Relaxed structures from a DFT study of Sc on Si's site at the C core of the Lomer edge dislocation in SiC (F-43m)

They can include metastable forms and reference structures, such as a clean host or a free molecule. Learned potentials proposed many of the starting structures, and made any amorphous part.

The defect in the dipole's cell (C280ScSi279, charge +1), relaxed in r2SCAN:
560
Lattice="15.3561 -15.482 -1.5404 15.3562 15.482 1.5401 0 0 12.3218" pbc="T T T"
Si 15.327 -13.818 0
C 16.974 -12.724 0
C 13.95 -12.638 0
Si 15.75 -9.392 0
Si 18.827 -9.445 0
Si 12.745 -9.31 0
Si 9.734 -9.198 0
C 20.431 -8.357 0
C 14.282 -8.257 0
C 17.315 -8.303 0
C 8.19 -8.19 0
C 11.275 -8.201 0
Si 6.648 -5.156 0
Si 9.726 -5.156 0
Si 12.735 -5.067 0
Si 15.731 -4.987 0
Si 18.815 -4.954 -0.001
Si 21.959 -4.892 -0.001
Si 25.119 -4.891 0
C 8.187 -4.173 0
C 5.176 -4.055 0
C 11.197 -4.055 0
C 14.165 -3.903 0
C 17.215 -3.86 0
C 20.336 -3.797 -0.001
C 26.745 -3.795 0.001
C 23.538 -3.701 -0.001
Si 7.035 -1.037 0
Si 9.336 -1.036 0
Si 4.172 -0.676 0
Si 12.198 -0.676 0
Si 1.116 -0.582 0
Si 15.25 -0.583 0
Si 18.349 -0.52 -0.001
Si 28.712 -0.507 0.004
Si 21.513 -0.391 -0.001
C 15.051 -14.904 1.539
Si 17.124 -11.63 1.541
Si 14.079 -11.547 1.546
C 18.76 -10.562 1.541
C 15.67 -10.484 1.542
Si 8.188 -7.176 1.54
Si 11.275 -7.18 1.54
Si 14.29 -7.19 1.541
Si 17.324 -7.193 1.541
Si 20.432 -7.21 1.54
Si 23.542 -7.216 1.54
C 6.64 -6.172 1.54
C 9.735 -6.171 1.54
C 12.78 -6.113 1.541
C 15.79 -6.078 1.541
C 18.867 -6.077 1.54
C 21.986 -6.042 1.54
Si 8.186 -3.17 1.54
Si 5.248 -3.013 1.54
Si 11.123 -3.013 1.54
Si 14.039 -2.819 1.54
Si 17.091 -2.761 1.54
Si 20.24 -2.681 1.54
Si 26.834 -2.673 1.54
Si 23.521 -2.555 1.54
C 6.769 -2.045 1.54
C 9.602 -2.045 1.54
C 3.924 -1.757 1.54
C 12.446 -1.756 1.54
C 15.465 -1.669 1.54
C 18.557 -1.614 1.54
C 28.514 -1.607 1.54
C 21.758 -1.49 1.54
C 25.289 -1.469 1.54
Si 6.232 1.434 1.54
Si 10.143 1.434 1.54
Si 3.049 1.597 1.54
Si 13.332 1.596 1.54
Si 16.425 1.66 1.54
Si 19.45 1.748 1.54
Sc 24.959 1.738 1.54
Si 27.682 1.821 1.54
Si 22.303 2.119 1.54
C 8.188 2.407 1.54
C 4.779 2.654 1.54
C 11.6 2.653 1.54
C 14.771 2.754 1.54
C 17.831 2.823 1.54
C 20.728 3.03 1.54
C 26.485 3.153 1.54
C 23.601 3.308 1.54
Si 6.621 5.939 1.54
Si 9.754 5.939 1.54
Si 12.907 6.034 1.54
Si 15.989 6.082 1.54
Si 18.999 6.165 1.54
Si 22.012 6.274 1.54
C 8.188 7.105 1.54
C 11.301 7.124 1.541
C 14.421 7.173 1.541
C 17.458 7.216 1.54
C 20.467 7.273 1.54
Si 18.996 10.413 1.54
Si 12.913 10.526 1.542
Si 15.999 10.494 1.541
C 14.512 11.623 1.541
C 17.564 11.577 1.541
C 12.694 -10.349 1.557
Si 15.307 -13.818 3.081
C 13.908 -12.65 3.08
C 16.961 -12.726 3.08
Si 15.749 -9.391 3.082
Si 18.826 -9.445 3.081
Si 12.746 -9.301 3.086
Si 9.732 -9.193 3.08
C 20.431 -8.357 3.081
C 14.284 -8.252 3.086
C 17.315 -8.303 3.082
C 8.188 -8.187 3.082
C 11.274 -8.197 3.084
Si 6.647 -5.156 3.08
Si 9.725 -5.156 3.08
Si 12.735 -5.066 3.08
Si 15.73 -4.987 3.081
Si 18.815 -4.954 3.081
Si 21.959 -4.892 3.081
Si 25.119 -4.891 3.08
C 8.186 -4.173 3.08
C 5.175 -4.055 3.08
C 11.197 -4.054 3.08
C 14.165 -3.903 3.081
C 17.215 -3.859 3.081
C 20.336 -3.797 3.082
C 26.745 -3.795 3.079
C 23.538 -3.701 3.081
Si 7.035 -1.037 3.081
Si 9.336 -1.036 3.08
Si 4.171 -0.676 3.081
Si 12.198 -0.676 3.08
Si 1.116 -0.582 3.081
Si 15.25 -0.583 3.08
Si 18.35 -0.52 3.081
Si 28.712 -0.507 3.076
Si 21.514 -0.392 3.081
Si 25.532 -0.437 3.147
C 5.891 0.377 3.08
C 10.479 0.377 3.08
C 2.79 0.515 3.08
C 13.58 0.515 3.08
C 16.669 0.574 3.081
C 19.767 0.665 3.081
C 27.284 0.689 3.075
C 22.767 0.995 3.146
Si 8.187 3.573 3.08
Si 4.906 3.759 3.081
Si 11.471 3.757 3.08
Si 14.613 3.847 3.08
Si 17.664 3.915 3.08
Si 20.622 4.108 3.081
Si 26.494 4.127 3.068
Si 23.574 4.28 3.063
C 6.596 4.779 3.081
C 9.78 4.779 3.08
C 12.976 4.917 3.08
C 16.074 4.988 3.08
C 19.062 5.104 3.078
C 22.031 5.262 3.08
C 25.082 5.285 3.085
Si 11.298 8.27 3.08
Si 14.409 8.284 3.08
Si 17.446 8.287 3.08
Si 20.461 8.299 3.079
C 9.742 9.44 3.08
C 12.865 9.402 3.08
C 15.943 9.399 3.08
C 18.954 9.365 3.08
Si 14.631 12.725 3.081
Si 17.686 12.663 3.08
C 16.258 13.813 3.08
C 24.233 0.888 3.402
C 15.058 -14.906 4.621
Si 14.07 -11.559 4.621
Si 17.119 -11.632 4.621
C 18.756 -10.563 4.621
C 15.661 -10.488 4.621
C 12.679 -10.365 4.623
Si 8.186 -7.173 4.62
Si 11.274 -7.176 4.621
Si 14.29 -7.187 4.623
Si 17.323 -7.193 4.622
Si 20.431 -7.211 4.621
Si 23.542 -7.217 4.621
C 6.638 -6.171 4.621
C 9.734 -6.169 4.621
C 12.779 -6.111 4.622
C 15.79 -6.077 4.623
C 18.866 -6.078 4.622
C 21.986 -6.043 4.621
Si 8.186 -3.17 4.62
Si 5.248 -3.013 4.621
Si 11.123 -3.012 4.62
Si 14.04 -2.819 4.621
Si 17.093 -2.759 4.621
Si 20.247 -2.679 4.624
Si 26.848 -2.697 4.633
Si 23.533 -2.564 4.63
C 6.769 -2.046 4.621
C 9.602 -2.045 4.62
C 3.925 -1.757 4.621
C 12.446 -1.756 4.62
C 15.466 -1.669 4.621
C 18.56 -1.613 4.621
C 28.52 -1.609 4.618
C 21.767 -1.491 4.626
Si 6.23 1.434 4.621
Si 10.142 1.434 4.621
Si 3.042 1.597 4.621
Si 13.329 1.596 4.621
Si 16.418 1.66 4.621
Si 19.436 1.756 4.622
Si 27.639 1.768 4.626
Si 22.248 2.117 4.641
C 8.186 2.407 4.621
C 4.774 2.654 4.621
C 11.598 2.653 4.621
C 14.767 2.755 4.621
C 17.82 2.826 4.621
C 20.696 3.052 4.622
C 26.382 3.06 4.624
C 23.539 3.335 4.629
Si 6.62 5.939 4.621
Si 9.754 5.939 4.62
Si 12.906 6.034 4.62
Si 15.987 6.082 4.62
Si 18.997 6.165 4.619
Si 22.007 6.28 4.616
C 8.187 7.105 4.621
C 11.301 7.124 4.62
C 14.42 7.173 4.62
C 17.457 7.217 4.619
C 20.463 7.275 4.618
Si 18.995 10.413 4.62
Si 12.913 10.526 4.619
Si 15.999 10.494 4.62
C 14.512 11.623 4.62
C 17.563 11.577 4.62
C 25.325 -1.532 4.66
Si 24.829 2.116 4.678
Si 15.309 -13.819 6.161
C 13.909 -12.652 6.161
C 16.962 -12.726 6.161
Si 15.745 -9.395 6.161
Si 18.824 -9.446 6.161
Si 12.739 -9.308 6.161
Si 9.73 -9.191 6.161
C 20.429 -8.358 6.161
C 14.278 -8.258 6.161
C 17.312 -8.305 6.161
C 8.186 -8.187 6.161
C 11.272 -8.198 6.161
Si 6.647 -5.156 6.161
Si 9.725 -5.154 6.161
Si 12.735 -5.065 6.161
Si 15.732 -4.984 6.161
Si 18.817 -4.954 6.162
Si 21.961 -4.893 6.163
Si 25.123 -4.895 6.163
C 8.185 -4.172 6.161
C 5.175 -4.055 6.161
C 11.197 -4.053 6.161
C 14.166 -3.901 6.161
C 17.217 -3.858 6.161
C 20.338 -3.798 6.163
C 26.754 -3.811 6.167
C 23.54 -3.708 6.165
Si 7.035 -1.037 6.161
Si 9.336 -1.037 6.161
Si 4.173 -0.676 6.161
Si 12.198 -0.676 6.161
Si 1.121 -0.582 6.161
Si 15.25 -0.583 6.161
Si 18.353 -0.517 6.162
Si 28.729 -0.515 6.162
Si 21.54 -0.374 6.162
Si 25.54 -0.38 6.176
C 5.892 0.377 6.161
C 10.479 0.377 6.161
C 2.792 0.515 6.161
C 13.579 0.515 6.161
C 16.668 0.575 6.161
C 19.766 0.67 6.161
C 27.313 0.672 6.162
C 24.327 1.039 6.202
C 22.741 1.052 6.176
Si 8.186 3.573 6.161
Si 4.903 3.758 6.161
Si 11.469 3.758 6.161
Si 14.61 3.848 6.161
Si 17.658 3.917 6.161
Si 20.604 4.112 6.163
Si 26.481 4.119 6.162
Si 23.542 4.313 6.164
C 6.594 4.779 6.161
C 9.779 4.779 6.161
C 12.974 4.918 6.161
C 16.069 4.99 6.16
C 19.052 5.111 6.161
C 22.009 5.278 6.162
C 25.074 5.282 6.162
Si 11.298 8.27 6.16
Si 14.409 8.284 6.16
Si 17.444 8.287 6.16
Si 20.458 8.3 6.159
C 9.742 9.439 6.16
C 12.865 9.402 6.159
C 15.942 9.399 6.16
C 18.952 9.366 6.16
Si 14.634 12.725 6.16
Si 17.688 12.662 6.161
C 16.261 13.812 6.161
C 15.058 -14.906 7.701
Si 14.07 -11.559 7.701
Si 17.119 -11.632 7.701
C 18.756 -10.563 7.701
C 15.661 -10.488 7.701
C 12.679 -10.365 7.699
Si 8.187 -7.173 7.702
Si 11.274 -7.176 7.701
Si 14.29 -7.187 7.699
Si 17.323 -7.193 7.7
Si 20.431 -7.212 7.701
Si 23.542 -7.219 7.701
C 6.639 -6.171 7.701
C 9.734 -6.169 7.701
C 12.78 -6.111 7.7
C 15.791 -6.077 7.7
C 18.866 -6.078 7.701
C 21.986 -6.045 7.701
Si 8.186 -3.17 7.702
Si 5.249 -3.013 7.702
Si 11.124 -3.012 7.702
Si 14.04 -2.819 7.701
Si 17.095 -2.759 7.701
Si 20.251 -2.675 7.701
Si 26.84 -2.683 7.701
Si 23.539 -2.553 7.701
C 6.769 -2.046 7.701
C 9.602 -2.045 7.701
C 3.926 -1.757 7.701
C 12.446 -1.756 7.701
C 15.466 -1.669 7.701
C 18.561 -1.612 7.701
C 28.524 -1.614 7.701
C 21.77 -1.486 7.701
C 25.319 -1.498 7.701
Si 6.23 1.434 7.701
Si 10.141 1.434 7.701
Si 3.042 1.597 7.701
Si 13.329 1.597 7.701
Si 16.418 1.661 7.701
Si 19.436 1.758 7.701
Si 27.645 1.762 7.701
Si 22.25 2.108 7.701
Si 24.832 2.116 7.701
C 8.186 2.407 7.701
C 4.774 2.654 7.701
C 11.598 2.654 7.701
C 14.766 2.755 7.701
C 17.818 2.828 7.701
C 20.697 3.053 7.701
C 26.386 3.058 7.701
C 23.539 3.338 7.701
Si 6.619 5.939 7.701
Si 9.753 5.938 7.701
Si 12.905 6.034 7.701
Si 15.985 6.083 7.701
Si 18.991 6.169 7.701
Si 21.999 6.288 7.701
C 8.187 7.104 7.701
C 11.3 7.123 7.701
C 14.42 7.173 7.7
C 17.453 7.219 7.701
C 20.457 7.28 7.701
Si 18.996 10.412 7.701
Si 12.918 10.519 7.704
Si 16 10.493 7.701
C 14.514 11.621 7.7
C 17.564 11.577 7.701
Si 15.307 -13.818 9.241
C 13.908 -12.65 9.242
C 16.961 -12.725 9.242
Si 15.749 -9.391 9.24
Si 18.826 -9.445 9.241
Si 12.746 -9.301 9.236
Si 9.732 -9.193 9.242
C 20.431 -8.358 9.241
C 14.284 -8.252 9.236
C 17.315 -8.303 9.24
C 8.188 -8.187 9.24
C 11.274 -8.197 9.238
Si 6.648 -5.156 9.242
Si 9.726 -5.156 9.242
Si 12.735 -5.066 9.242
Si 15.731 -4.986 9.241
Si 18.816 -4.954 9.24
Si 21.961 -4.893 9.239
Si 25.123 -4.895 9.239
C 8.186 -4.173 9.242
C 5.176 -4.055 9.242
C 11.197 -4.054 9.242
C 14.166 -3.903 9.241
C 17.216 -3.859 9.241
C 20.338 -3.798 9.239
C 26.754 -3.811 9.235
C 23.54 -3.708 9.237
Si 7.036 -1.037 9.242
Si 9.336 -1.037 9.242
Si 4.173 -0.676 9.242
Si 12.198 -0.676 9.242
Si 1.121 -0.582 9.241
Si 15.25 -0.583 9.241
Si 18.353 -0.517 9.241
Si 28.729 -0.515 9.24
Si 21.54 -0.374 9.24
Si 25.54 -0.38 9.226
C 5.892 0.377 9.242
C 10.479 0.378 9.242
C 2.792 0.515 9.242
C 13.579 0.515 9.241
C 16.668 0.575 9.241
C 19.766 0.67 9.241
C 27.313 0.671 9.24
C 24.327 1.039 9.201
C 22.741 1.052 9.226
Si 8.186 3.573 9.242
Si 4.903 3.759 9.242
Si 11.469 3.758 9.241
Si 14.61 3.848 9.241
Si 17.658 3.918 9.241
Si 20.604 4.113 9.239
Si 26.481 4.119 9.24
Si 23.542 4.313 9.238
C 6.594 4.779 9.242
C 9.779 4.779 9.242
C 12.974 4.918 9.242
C 16.069 4.99 9.242
C 19.051 5.111 9.241
C 22.009 5.279 9.241
C 25.074 5.282 9.24
Si 11.299 8.267 9.242
Si 14.411 8.281 9.242
Si 17.445 8.287 9.242
Si 20.459 8.3 9.243
C 9.743 9.435 9.241
C 12.869 9.395 9.242
C 15.943 9.399 9.242
C 18.952 9.366 9.242
Si 14.636 12.722 9.241
Si 17.689 12.662 9.242
C 16.262 13.812 9.242
C 25.325 -1.532 10.743
Si 24.829 2.116 10.724
C 15.051 -14.904 10.783
Si 17.124 -11.63 10.781
Si 14.079 -11.547 10.776
C 18.76 -10.562 10.781
C 15.67 -10.484 10.78
C 12.694 -10.348 10.765
Si 8.188 -7.176 10.783
Si 11.275 -7.18 10.782
Si 14.29 -7.19 10.781
Si 17.324 -7.193 10.781
Si 20.432 -7.211 10.781
Si 23.543 -7.217 10.782
C 6.64 -6.172 10.782
C 9.735 -6.171 10.782
C 12.78 -6.113 10.781
C 15.79 -6.078 10.781
C 18.867 -6.078 10.781
C 21.987 -6.043 10.781
Si 8.186 -3.17 10.782
Si 5.249 -3.013 10.782
Si 11.124 -3.013 10.782
Si 14.04 -2.819 10.782
Si 17.093 -2.76 10.781
Si 20.247 -2.679 10.778
Si 26.848 -2.697 10.769
Si 23.533 -2.564 10.773
C 6.769 -2.046 10.782
C 9.602 -2.045 10.782
C 3.925 -1.757 10.782
C 12.446 -1.756 10.782
C 15.466 -1.669 10.782
C 18.56 -1.613 10.781
C 28.52 -1.609 10.784
C 21.767 -1.491 10.776
Si 6.23 1.434 10.782
Si 10.142 1.434 10.782
Si 3.042 1.597 10.782
Si 13.329 1.597 10.782
Si 16.418 1.66 10.781
Si 19.436 1.756 10.78
Si 27.639 1.768 10.776
Si 22.248 2.117 10.761
C 8.186 2.407 10.782
C 4.774 2.654 10.782
C 11.598 2.653 10.782
C 14.767 2.755 10.782
C 17.82 2.826 10.782
C 20.696 3.052 10.78
C 26.382 3.06 10.778
C 23.539 3.335 10.773
Si 6.621 5.939 10.782
Si 9.754 5.938 10.782
Si 12.907 6.034 10.782
Si 15.988 6.082 10.783
Si 18.997 6.165 10.784
Si 22.007 6.28 10.786
C 8.187 7.104 10.782
C 11.301 7.123 10.782
C 14.421 7.172 10.783
C 17.457 7.217 10.783
C 20.463 7.276 10.784
Si 18.996 10.413 10.783
Si 12.918 10.52 10.779
Si 16 10.493 10.783
C 14.514 11.621 10.783
C 17.565 11.577 10.782
C 24.233 0.887 12
Si 25.532 -0.437 12.255
C 5.891 0.377 12.322
C 10.48 0.378 12.322
C 2.79 0.515 12.322
C 13.58 0.515 12.322
C 16.669 0.574 12.321
C 19.767 0.665 12.322
C 27.284 0.689 12.327
C 22.767 0.996 12.256
Si 8.188 3.573 12.322
Si 4.906 3.759 12.322
Si 11.471 3.758 12.322
Si 14.613 3.847 12.322
Si 17.665 3.915 12.323
Si 20.622 4.108 12.321
Si 26.494 4.127 12.334
Si 23.574 4.281 12.339
C 6.596 4.779 12.322
C 9.78 4.779 12.322
C 12.976 4.917 12.322
C 16.075 4.988 12.323
C 19.063 5.104 12.325
C 22.031 5.263 12.322
C 25.082 5.285 12.317
Si 11.299 8.27 12.323
Si 14.41 8.284 12.323
Si 17.446 8.287 12.323
Si 20.461 8.299 12.324
C 9.743 9.439 12.322
C 12.865 9.402 12.323
C 15.943 9.399 12.323
C 18.954 9.365 12.323
Si 14.634 12.725 12.323
Si 17.688 12.662 12.322
C 16.261 13.813 12.322
